Calculated properties

| Formula | Space group | Theory | Density [g/cm³] |
|---|---|---|---|
| BaAg2F8 | I422 | DFT (r2SCAN) | 4.32 |